[optB88-vdW//rev-vdW-DF2] Mo((CH3)3CN)2(CH3NCH2)(N(CH3)2) adsorbed on Si-terminated tetragonal MoSi2(112) (remark: the same calculation in rev-vdW-DF2 missed its lab check): ΔE_form (ref. Mo(s), CH4(g), NH3(g), H2(g)) = 7.48 eV
[r²SCAN+rVV10//rev-vdW-DF2] COOH adsorbate on the Ru(0001) slab with a pre-existing adlayer of 1.3 Cp rings/nm², 1.59 nm² cell (remark: the same calculation in rev-vdW-DF2 missed its lab check on clean surfaces): formation energy w.r.t. H2O(g) + CH4(g) + H2(g) = 0.97 eV
[r²SCAN+rVV10//rev-vdW-DF2] CH2 on Rh(111) with 6.0 preadsorbed CH3 per nm², 1.01 nm² cell (remark: the same calculation in rev-vdW-DF2 missed its lab check on clean surfaces; the search may have missed a lower arrangement of the layer; the slab's lower magnetic state isn't used): formation energy w.r.t. CH4(g) + H2(g) = 0.85 eV, adsorption energy difference from the bare surface (positive if weaker) = 0.23 eV
[optB88-vdW//rev-vdW-DF2] COOH on Mo(110) with 5.3 preadsorbed Br atoms per nm², 1.12 nm² cell (remark: the same calculation in rev-vdW-DF2 missed its lab check on clean surfaces; the layer rearranges into a higher form than its reference, and a lower one may exist): formation energy w.r.t. H2O(g) + CH4(g) + H2(g) = 0.88 eV, adsorption energy difference from the bare surface (positive if weaker) = 0.36 eV
[optB88-vdW//rev-vdW-DF2] NH adsorbed on the Ni (111) facet (remark: the same calculation in rev-vdW-DF2 missed its lab check): formation energy w.r.t. NH3(g) + H2(g) = -0.26 eV
[RPBE//rev-vdW-DF2] Ta(NH3)Cp(CO)2 adsorbed on N-terminated ε-TaN(10-11) (remark: the same calculation in rev-vdW-DF2 missed its lab check; a bond is so stretched that an adsorbate may be little more than its pieces; a pose with a barely broken bond is lower; some starts fell apart, so it may be short-lived): E_f [Ta(s)/CH4(g)/H2O(g)/NH3(g)/H2(g) references] = 7.41 eV
[DD-PBE0] N_O in amorphous In-Zn oxide (In:Zn = 1:3), at an O site originally bonded to Zn at 1.92 Å, Zn at 1.96 Å, Zn at 1.99 Å, Zn at 2.02 Å, Fermi level at the conduction band minimum, against ½N2 and ½O2 (remark: a learned potential made the glass; not checked against measurements, and a related check on crystals missed; a single hole may be bound too weakly; one site in one model): E_f (q = 0) = 4.71 eV
[HSE06 hybrid DFT] oxygen interstitial near the heterointerface of an amorphous Al2O3 film on amorphous InGa3Zn2O8, 6.4 Å into the amorphous InGa3Zn2O8 from interface 2, bonded to 1 O at charge +2, bonded to 1 Ga + 2 In + 1 Zn at charge -2, Fermi level at the VBM of amorphous InGa3Zn2O8, against O2 molecules (remark: one site in one model; not checked against measurements): E_f (q = +2) = -1.17 eV, E_f (q = +1) = -0.23 eV
[HSE06 hybrid DFT] N on O's site in amorphous Ga-Zn oxide (Ga:Zn = 1:5), at an O site originally bonded to Zn at 1.90 Å, Zn at 1.95 Å, Zn at 1.99 Å, Zn at 2.06 Å, Fermi level at the conduction band minimum, against ½N2 and ½O2 (remark: a learned potential made the glass; not checked against measurements, and a related check on crystals missed; one site in one model): E_f (q = +1) = 6.02 eV, E_f (q = -1) = 3.52 eV
[optB88-vdW//rev-vdW-DF2] W(N(CH3)2) moiety bound to the (110) face of elemental tungsten (remark: the same calculation in rev-vdW-DF2 missed its lab check): ΔE_form (ref. W(s), CH4(g), NH3(g), H2(g)) = 1.78 eV
[r²SCAN+rVV10//rev-vdW-DF2] SiI2OCH3/HfSi(210) (Si termination, lattice parameters b < c < a) (remark: the same calculation in rev-vdW-DF2 missed its lab check): E_f vs. CH4(g), H2O(g), SiH4(g), HI(g) and H2(g) = -3.51 eV
[RPBE//rev-vdW-DF2] Sc(CH3NC(CH3)NCH2)(Me-amd)2 adsorbed on Al/Sc-terminated Al3Sc(111), Me-amd: N,N'-dimethylacetamidinate (remark: the same calculation in rev-vdW-DF2 missed its lab check): ΔE_form (ref. Sc(s), CH4(g), NH3(g), H2(g)) = 13.56 eV
[HISS] near-interface hydrogen interstitial in a-HfO2/ML-WS2, 0.4 Å into the monolayer WS2 from interface 2, bonded to 1 O at charge +1, bonded to 1 Hf at charge -1, Fermi level at the VBM of monolayer WS2, against H2 molecules (remark: one site in one model; not checked against measurements): E_f (q = +1) = -2.52 eV, E_f (q = 0) = 2.00 eV, E_f (q = -1) = 3.05 eV
[optB88-vdW//rev-vdW-DF2] Ir(CH2CHCH2)(CH2CCH2) adsorbed on Ir(211) (remark: the same calculation in rev-vdW-DF2 missed its lab check): E_f [reference phases: Ir(s), CH4(g), H2(g)] = 3.49 eV
[r²SCAN+rVV10//rev-vdW-DF2] CH3NCH adsorbed on Al-terminated RuAl(100) (remark: the same calculation in rev-vdW-DF2 missed its lab check): formation energy w.r.t. CH4(g) + NH3(g) + H2(g) = 2.25 eV
[r2SCAN meta-GGA] F occupying the oxygen site in amorphous 1:2:1 In-Ga-Zn oxide, at an O site originally bonded to Ga at 1.83 Å, Zn at 1.91 Å, Ga at 1.97 Å, Fermi level at the conduction band minimum, against ½F2 and ½O2 (remark: a learned potential made the glass; not checked against measurements; one site in one model; may include the glass's own relaxation): E_f (q = +1) = -0.67 eV
[r2SCAN meta-GGA] interstitial O in non-crystalline In-Ga oxide of metal ratio In:Ga = 2:1, mean over sites, Fermi level at the conduction band minimum, against ½O2 (remark: a learned potential made the glass; not checked against measurements, and a related check on crystals missed): E_f (q = 0) = 0.83 eV, E_f (q = -2) = -0.43 eV
[r2SCAN meta-GGA] N_O in amorphous In-Ga oxide (In:Ga = 3:1), at an O site originally bonded to Ga at 1.91 Å, In at 2.20 Å, In at 2.21 Å, In at 2.33 Å, Fermi level at the conduction band minimum, against ½N2 and ½O2 (remark: a learned potential made the glass; not checked against measurements, and a related check on crystals missed; a single hole may be bound too weakly; one site in one model): E_f (q = 0) = 4.92 eV
[r2SCAN meta-GGA] N occupying the oxygen site in amorphous 3:1:1 In-Ga-Zn oxide, at an O site originally bonded to In at 2.09 Å, In at 2.12 Å, In at 2.15 Å, Fermi level at the conduction band minimum, against ½N2 and ½O2 (remark: a learned potential made the glass; not checked against measurements, and a related check on crystals missed; a single hole may be bound too weakly; one site in one model): E_f (q = 0) = 4.53 eV
[r²SCAN+rVV10//rev-vdW-DF2] cyclo[CH(SiCl)CHCHCHCH] adsorbate on C54-structured TiSi2(111) with Si termination (remark: the same calculation in rev-vdW-DF2 missed its lab check; some starts fell apart, so it may be short-lived): formation energy relative to HCl(g), SiH4(g), CH4(g) and H2(g) = 5.17 eV
[DD-PBE0] O_i in a-In-Ga-Zn-O (In:Ga:Zn = 1:3:6), at a site where it rests at charge 0 as a peroxide ion, with O bonded to Ga at 2.25 Å, In at 2.27 Å, and O bonded to Ga at 1.92 Å, Zn at 2.03 Å, Zn at 2.27 Å, Fermi level at the conduction band minimum, against ½O2 (remark: a learned potential made the glass; not checked against measurements, and a related check on crystals missed; a single hole may be bound too weakly; one site in one model): E_f (q = -1) = -0.23 eV
[rev-vdW-DF2] Co(CH3CH(CH3)NCHCNCH(CH3)CH3)(iPr-dad) adsorbed on Si-terminated CoSi2(111), iPr-dad: 1,4-diisopropyl-1,4-diazabutadiene (remark: this method missed its lab check; close to its periodic image, so may depend on the cell's size): ΔE_form (ref. Co(s), CH4(g), NH3(g), H2(g)) = 12.24 eV
[HSE06 hybrid DFT] N occupying the oxygen site in amorphous 1:1:2 In-Ga-Zn oxide, at an O site originally bonded to Ga at 1.80 Å, Ga at 1.88 Å, Zn at 1.96 Å, Fermi level at the conduction band minimum, against ½N2 and ½O2 (remark: a learned potential made the glass; not checked against measurements, and a related check on crystals missed; one site in one model): E_f (q = +1) = 5.81 eV, E_f (q = -1) = 3.45 eV
[rev-vdW-DF2] CHCC adsorbed on Al-terminated theta-CuAl2(001) (remark: this method missed its lab check; the surface itself rearranges): formation energy w.r.t. CH4(g) + H2(g) = 4.49 eV
[r2SCAN meta-GGA] F on O's site in amorphous InGaZnO4 (cooled at 3 K/ps), at an O site originally bonded to Zn at 2.02 Å, In at 2.07 Å, Zn at 2.10 Å, In at 2.12 Å, Fermi level at the conduction band minimum, against ½F2 and ½O2 (remark: a learned potential made the glass; not checked against measurements; one site in one model; in a larger cell the conduction band may take its electrons; the ion has left its site, so it's more like an interstitial near a neutral vacancy): E_f (q = -1) = 0.64 eV
[optB88-vdW//rev-vdW-DF2] CH2CH adsorbed on Ni-terminated δ-Ni2Si(100) (axes b < a < c) (remark: the same calculation in rev-vdW-DF2 missed its lab check): formation energy w.r.t. CH4(g) + H2(g) = 1.77 eV
[r²SCAN+rVV10//rev-vdW-DF2] Al(CH3)2ClF adsorbed on Al/Ir-terminated IrAl(110) (remark: the same calculation in rev-vdW-DF2 missed its lab check; some starts fell apart, so it may be short-lived): E_f [Al(s)/CH4(g)/HCl(g)/HF(g)/H2(g) references] = -3.16 eV
[HSE06 (relaxed in HSE06)] F_i in a-In-Ga-Zn-O (In:Ga:Zn = 5:1:3), mean over sites, Fermi level at the conduction band minimum, against ½F2 (remark: a learned potential made the glass; not checked against measurements): E_f (q = -1) = -2.84 eV
[RPBE//rev-vdW-DF2] Al(CH3)3I adsorbed on the Cu (111) facet (remark: the same calculation in rev-vdW-DF2 missed its lab check; an adsorbate has partly split): ΔE_form (ref. Al(s), CH4(g), HI(g), H2(g)) = 1.16 eV
[optB88-vdW//rev-vdW-DF2] SiOC(CH3)(CHC(CH3)(O)) adsorbed on Ni/Si-terminated NiSi(010) (axes b < a < c) (remark: the same calculation in rev-vdW-DF2 missed its lab check; some starts fell apart, so it may be short-lived): formation energy relative to CH4(g), H2O(g), SiH4(g) and H2(g) = 2.45 eV
[HSE06 hybrid DFT] Cl at an interstitial site in a-Ga2O3, at a site where it rests at charge -1 as a chloride ion, with Cl bonded to Ga at 2.38 Å, Ga at 2.54 Å, Fermi level at the conduction band minimum, against ½Cl2 (remark: a learned potential made the glass; not checked against measurements; one site in one model): E_f (q = -1) = -1.33 eV
[r²SCAN+rVV10//rev-vdW-DF2] SiHI2 adsorbed on Si-terminated PtSi(011) (axes b < a < c) (remark: the same calculation in rev-vdW-DF2 missed its lab check): formation energy w.r.t. HI(g) + SiH4(g) + H2(g) = -2.86 eV